DFT results

Task: estimate the transition-state theory on r²SCAN+rVV10 result for tricarbonyl(trimethylenemethane)ruthenium adsorbed on TiN(111), with a full layer of O in the places of the next N, and H on one O in three (0.93 nm² cell, gas at 10 Pa) (remark: not checked against measurements).
Answer: base-10 logarithm of the equilibrium fractional coverage of the intact adsorbate at 250 °C, without reactions -7.1

Task: estimate the transition-state theory on r²SCAN+rVV10 result for dicarbonyl(cyclopentadienyl)(ethyl)ruthenium adsorbed on SiOCH, modeled as methylated amorphous SiO$_{2}$ with 2.8 Si-CH$_{3}$ and 1.4 OH per nm² (1.45 nm² cell, gas at 10 Pa) (remark: not checked against measurements; one patch of a glass that a learned potential made; the slab may have a lower form).
Answer: base-10 logarithm of the equilibrium fractional coverage of the intact adsorbate at 250 °C, without reactions -7.9

Task: estimate the transition-state theory on optB88-vdW//r²SCAN+rVV10 result for MoO2Cl2 adsorbed on a full inhibitor layer of trimethoxy(propyl)silane (bound by Si(nPr)(OMe)3 + H* → SiC5H13O2* + CH4O; 2.5 per nm²), less one molecule per cell, on amorphous HfO$_{2}$ with 6.7 OH/nm² (1.19 nm² cell, gas at 10 Pa) (remark: not checked against measurements; one patch of a glass that a learned potential made; with estimated vibrations).
Answer: base-10 logarithm of the equilibrium fractional coverage of the intact adsorbate at 400 °C, without reactions -1.4

Q: What does transition-state theory on rev-vdW-DF2//r²SCAN+rVV10 give for bis(2,4-dimethylpentadienyl)ruthenium adsorbed on a full inhibitor layer of (dimethylamino)trimethylsilane (bound by SiMe3(NMe2) → SiC5H14N* + ½ H2; 1.9 per nm²) on clean Ru(0001) (1.57 nm² cell, gas at 10 Pa) (remark: not checked against measurements; with estimated vibrations)?
A: The base-10 logarithm of the equilibrium fractional coverage of the intact adsorbate at 250 °C, without reactions is -14.5.

Q: What does transition-state theory on r²SCAN+rVV10 give for benzoic acid adsorbed on clean Mo(110) (1.12 nm² cell, gas at 10 Pa)?
A: The base-10 logarithm of the equilibrium fractional coverage of the intact adsorbate at 250 °C, without reactions is 0.0.

Task: estimate the transition-state theory on optB88-vdW//r²SCAN+rVV10 result for TiCl4 adsorbed on amorphous TiO$_{2}$ with 4.1 OH/nm² (1.46 nm² cell, gas at 10 Pa) (remark: not checked against measurements; one patch of a glass that a learned potential made; the adsorbed molecule has a nearly broken bond).
Answer: base-10 logarithm of the equilibrium fractional coverage of the intact adsorbate at 250 °C, without reactions -0.9

Task: estimate the transition-state theory on rev-vdW-DF2//r²SCAN+rVV10 result for dicarbonyl(methylcyclopentadienyl)(nitrosyl)molybdenum adsorbed on a full inhibitor layer of acetylacetone (enol) (bound by Hacac → C5H7O2* + ½ H2; 2.7 per nm²), less one molecule per cell, on clean W(110) (1.48 nm² cell, gas at 10 Pa) (remark: not checked against measurements; the adsorbed molecule has taken so much charge that it has all but reacted; with estimated vibrations).
Answer: base-10 logarithm of the equilibrium fractional coverage of the intact adsorbate at 250 °C, without reactions 0.0

Task: estimate the transition-state theory on optB88-vdW//r²SCAN+rVV10 result for tetrakis(dimethylamido)molybdenum adsorbed on a full inhibitor layer of bis(dimethylamino)dimethylsilane (bound by SiMe2(NMe2)2 + H* → SiC4H12N* + C2H7N; 1.8 per nm²) on amorphous Al2O3 with 7.2 OH per nm² (1.11 nm² cell, gas at 10 Pa) (remark: not checked against measurements; one patch of a glass that a learned potential made; the slab has a lower form; with estimated vibrations).
Answer: base-10 logarithm of the equilibrium fractional coverage of the intact adsorbate at 250 °C, without reactions -7.5

Q: What does transition-state theory on rev-vdW-DF2//r²SCAN+rVV10 give for HfCl4 adsorbed on a full inhibitor layer of aniline (bound by aniline + OH* → C6H6N* + H2O; 2.3 per nm²), less one molecule per cell, on hydroxylated monoclinic ZrO$_{2}$ ($\bar{1}$11) surface with a bridging OH density of 4.5 nm⁻² (1.33 nm² cell, gas at 10 Pa) (remark: not checked against measurements; with estimated vibrations)?
A: The base-10 logarithm of the equilibrium fractional coverage of the intact adsorbate at 250 °C, without reactions is 0.0.

Task: estimate the transition-state theory on r²SCAN+rVV10 result for tricarbonyl(1,3-cyclohexadiene)ruthenium adsorbed on amorphous Ta$_{2}$O$_{5}$ with 4.7 OH/nm² (1.27 nm² cell, gas at 10 Pa) (remark: not checked against measurements; one patch of a glass that a learned potential made; the slab has a lower form).
Answer: base-10 logarithm of the equilibrium fractional coverage of the intact adsorbate at 250 °C, without reactions -4.5

Q: What does transition-state theory on optB88-vdW//r²SCAN+rVV10 give for WCl5 adsorbed on a full inhibitor layer of acetylacetone (enol) (bound by Hacac + NH2* → C5H7O2* + NH3; 3.4 per nm²), less one molecule per cell, on amorphous Si3N4 with 4.3 NH2 and 4.3 NH per nm² (1.16 nm² cell, gas at 10 Pa) (remark: not checked against measurements; one patch of a glass that a learned potential made; the slab has a lower form; with estimated vibrations)?
A: The base-10 logarithm of the equilibrium fractional coverage of the intact adsorbate at 400 °C, without reactions is -0.9.

Q: What does transition-state theory on rev-vdW-DF2//r²SCAN+rVV10 give for tetrakis(dimethylamido)hafnium adsorbed on a full inhibitor layer of trichloro(propyl)silane (bound by Si(nPr)Cl3 → SiC3H7Cl2* + Cl*; 2.0 per nm²) on clean Cu(111) (1.48 nm² cell, gas at 10 Pa) (remark: not checked against measurements; with estimated vibrations)?
A: The base-10 logarithm of the equilibrium fractional coverage of the intact adsorbate at 250 °C, without reactions is -9.9.